Simulation summary

crystal	case	functional	remark	theoretical lowest direct band-gap energy E_dir [eV]	experimental value
β-SnSe	-1% [100] uniaxial strain	LDA (VWN)	doubtful: the k-points may have missed a band edge, or a crossing of bands	0.440	unstrained SnSe (orthorhombic, Pnma): smallest direct gap = 1.2 eV (300 K)